Computed values

PBEsol against the same structure relaxed again predicts that CsCl-type CsAu (Pm-3m) (compare: structure) has an energy in PBEsol above the lower structure in its try's report of 52 meV per atom.